DFT results

Task: estimate the r2SCAN meta-GGA result for Hf12TlPbGe4C6 [P-6].
Answer: volumetric mass density 12.19 g/cc, energy above the lowest-energy combination of other phases 72 meV atom⁻¹, E<sub>coh</sub> 6.74 eV per atom and DOS at the Fermi level 0.19 per eV per atom

Task: estimate the r2SCAN meta-GGA result for NbN (niobium nitride) [P4/nmm].
Answer: volumetric mass density 8.27 g/cc, energy above the lowest-energy combination of other phases 175 meV atom⁻¹, E<sub>coh</sub> 6.77 eV per atom and DOS at the Fermi level 0.42 per eV per atom
Measurements on NbN (B1 (NaCl), Fm-3m) find a density of 8.43 g/cm³. Measurements on NbN (NaCl type, Fm-3m) find a cohesive energy of 7.405 eV per atom.

Q: What does r2SCAN meta-GGA give for ordered Ga<sub>0.5</sub>Al<sub>1.5</sub>O<sub>3</sub> [Ia-3]?
A: The volumetric mass density is 4.52 g/cc, the energy above the lowest-energy combination of other phases is 57 meV atom⁻¹ and the E<sub>coh</sub> is 6.01 eV per atom.

Task: estimate the r2SCAN+rVV10 result for Cl8 In2 V3 [C2/m].
Answer: volumetric mass density 3.25 g/cc, energy above the lowest-energy combination of other phases 46 meV atom⁻¹ and E<sub>coh</sub> 3.84 eV per atom

Q: What does r2SCAN+rVV10 give for ThRh2As [Pna21]?
A: The volumetric mass density is 11.61 g/cc, the E<sub>coh</sub> is 6.27 eV per atom and the DOS at the Fermi level is 0.464 per eV per atom.

Task: estimate the r2SCAN meta-GGA result for Y3Cd2Ga4Si2 [P-3m1].
Answer: volumetric mass density 5.80 g/cc, energy above the lowest-energy combination of other phases 91 meV atom⁻¹, E<sub>coh</sub> 3.73 eV per atom and DOS at the Fermi level 0.28 per eV per atom

Q: What does r2SCAN meta-GGA give for La1 Rh2 Y1 [Amm2]?
A: The volumetric mass density is 8.08 g/cc, the energy above the lowest-energy combination of other phases is 67 meV atom⁻¹, the E<sub>coh</sub> is 5.51 eV per atom and the DOS at the Fermi level is 0.26 per eV per atom.

Q: What does r2SCAN meta-GGA give for B8 Mg1 Mo3 [C2/m]?
A: The volumetric mass density is 6.26 g/cc, the energy above the lowest-energy combination of other phases is 62 meV atom⁻¹, the E<sub>coh</sub> is 6.02 eV per atom and the DOS at the Fermi level is 0.26 per eV per atom.

Q: What does r2SCAN meta-GGA give for WMo2C3 [P4/mmm]?
A: The volumetric mass density is 9.23 g/cc, the energy above the lowest-energy combination of other phases is 872 meV atom⁻¹, the E<sub>coh</sub> is 6.30 eV per atom and the DOS at the Fermi level is 0.65 per eV per atom.

Task: estimate the r2SCAN meta-GGA result for Ce1 Mg1 N6 Zr3 [P2<sub>1</sub>/m].
Answer: volumetric mass density 6.28 g/cc, energy above the lowest-energy combination of other phases 27 meV atom⁻¹ and E<sub>coh</sub> 6.37 eV per atom

Q: What does HSE06 hybrid DFT give for Cu2 La1 Nd1 O2 Se2 [Pmma]?
A: The volumetric mass density is 6.93 g/cc and the energy above the lowest-energy combination of other phases is 1 meV atom⁻¹.

Q: What does r2SCAN+rVV10 give for Ba6 Bi4 O1 [P4/mnc]?
A: The volumetric mass density is 6.50 g/cc, the energy above the lowest-energy combination of other phases is 102 meV atom⁻¹ and the E<sub>coh</sub> is 3.80 eV per atom.

Q: What does r2SCAN meta-GGA give for As2 La1 Li3 [R-3m]?
A: The volumetric mass density is 4.32 g/cc, the energy above the lowest-energy combination of other phases is 166 meV atom⁻¹ and the E<sub>coh</sub> is 3.41 eV per atom.

Q: What does r2SCAN meta-GGA give for ZrCo2Ge2 [I4/mmm]?
A: The volumetric mass density is 8.13 g/cc, the energy above the lowest-energy combination of other phases is 48 meV atom⁻¹, the E<sub>coh</sub> is 5.00 eV per atom and the DOS at the Fermi level is 0.45 per eV per atom.

Task: estimate the r2SCAN+rVV10 result for In3 Ir2 [P-3m1].
Answer: volumetric mass density 12.61 g/cc, energy above the lowest-energy combination of other phases 19 meV atom⁻¹, E<sub>coh</sub> 4.84 eV per atom and DOS at the Fermi level 0.60 per eV per atom

Task: estimate the r2SCAN+U result for Na7Pr16MnRu7SiO48 [P-1].
Answer: volumetric mass density 6.42 g/cc and energy above the lowest-energy combination of other phases 35 meV atom⁻¹

Task: estimate the r2SCAN+rVV10 result for KBa2Cr4P4 [I4mm].
Answer: volumetric mass density 4.00 g/cc, E<sub>coh</sub> 3.86 eV per atom and DOS at the Fermi level 0.558 per eV per atom

Q: What does r2SCAN meta-GGA give for Ni6 Sn6 V5 [Cm]?
A: The volumetric mass density is 7.49 g/cc, the energy above the lowest-energy combination of other phases is 76 meV atom⁻¹, the E<sub>coh</sub> is 4.30 eV per atom and the DOS at the Fermi level is 0.20 per eV per atom.

Q: What does r2SCAN meta-GGA give for Be2 Cu2 Ni1 [I4/mmm]?
A: The volumetric mass density is 7.07 g/cc, the energy above the lowest-energy combination of other phases is 2 meV atom⁻¹, the E<sub>coh</sub> is 4.24 eV per atom and the DOS at the Fermi level is 0.32 per eV per atom.

Task: estimate the r2SCAN meta-GGA result for Ba9 O24 Sc2 Si6 [R-3].
Answer: volumetric mass density 5.03 g/cc, energy above the lowest-energy combination of other phases -4 meV atom⁻¹ and E<sub>coh</sub> 6.32 eV per atom

Q: What does r2SCAN meta-GGA give for Al1 C2 Ga1 Mn4 [P-6m2]?
A: The volumetric mass density is 6.25 g/cc, the energy above the lowest-energy combination of other phases is 0 meV atom⁻¹, the E<sub>coh</sub> is 4.51 eV per atom and the DOS at the Fermi level is 0.36 per eV per atom.

Q: What does r2SCAN meta-GGA give for Ga1 Li1 N4 Sr2 Zn2 [Cm]?
A: The volumetric mass density is 5.51 g/cc, the energy above the lowest-energy combination of other phases is 46 meV atom⁻¹ and the E<sub>coh</sub> is 3.57 eV per atom.

Task: estimate the r2SCAN meta-GGA result for Al3 Co1 Sc1 Zr1 [P-3m1].
Answer: volumetric mass density 4.61 g/cc, energy above the lowest-energy combination of other phases 7 meV atom⁻¹, E<sub>coh</sub> 4.75 eV per atom and DOS at the Fermi level 0.37 per eV per atom

Q: What does r2SCAN+rVV10 give for Cs1 In2 Sb1 Se2 [P-4m2]?
A: The volumetric mass density is 5.28 g/cc, the energy above the lowest-energy combination of other phases is 75 meV atom⁻¹ and the E<sub>coh</sub> is 3.14 eV per atom.

Q: What does r2SCANh give for In31MoO32 [P4mm]?
A: The volumetric mass density is 6.01 g/cc and the energy above the lowest-energy combination of other phases is 29 meV atom⁻¹.

Task: estimate the r2SCAN+rVV10 result for As1 Mg6 N2 P1 [R32].
Answer: volumetric mass density 3.19 g/cc, energy above the lowest-energy combination of other phases 3 meV atom⁻¹ and E<sub>coh</sub> 3.62 eV per atom

Q: What does r2SCAN meta-GGA give for Al2 Ca3 O12 Te2 [P1]?
A: The volumetric mass density is 4.86 g/cc, the energy above the lowest-energy combination of other phases is 70 meV atom⁻¹ and the E<sub>coh</sub> is 5.18 eV per atom.

Q: What does r2SCAN meta-GGA give for Re3 W1 Zr2 [R-3]?
A: The volumetric mass density is 14.50 g/cc, the energy above the lowest-energy combination of other phases is 0 meV atom⁻¹, the E<sub>coh</sub> is 7.35 eV per atom and the DOS at the Fermi level is 0.84 per eV per atom.

Q: What does r2SCAN meta-GGA give for Nb1 Pd3 [Pmmn]?
A: The volumetric mass density is 11.19 g/cc, the energy above the lowest-energy combination of other phases is -41 meV atom⁻¹, the E<sub>coh</sub> is 5.12 eV per atom and the DOS at the Fermi level is 0.53 per eV per atom.

Q: What does r2SCAN meta-GGA give for Au2 In3 Sn1 [Pn-3m]?
A: The volumetric mass density is 9.87 g/cc, the energy above the lowest-energy combination of other phases is 5 meV atom⁻¹, the E<sub>coh</sub> is 3.14 eV per atom and the DOS at the Fermi level is 0.29 per eV per atom.

Q: What does r2SCAN meta-GGA give for Ca2Sn3GeP4 [R-3m]?
A: The volumetric mass density is 4.42 g/cc, the energy above the lowest-energy combination of other phases is 29 meV atom⁻¹ and the E<sub>coh</sub> is 3.70 eV per atom.

Q: What does r2SCAN meta-GGA give for B4 Co3 Ru3 Y2 [P6/mmm]?
A: The volumetric mass density is 8.13 g/cc, the energy above the lowest-energy combination of other phases is 86 meV atom⁻¹, the E<sub>coh</sub> is 5.92 eV per atom and the DOS at the Fermi level is 0.37 per eV per atom.